We ran RPBE on rescaled PBEsol geometries on (110) cleavage with H occupying interstitial sites on the fracture plane in Fe [Im-3m, no. 229] (H areal density 4.55 nm⁻², i.e. 1 per 4 in-plane primitive cells, uncharged cell, interlayer spacing 1.97 Å at the cut) (remark: not checked against measurements) and found that its ideal work of separation to form two relaxed surfaces is 3.81 J/m^2.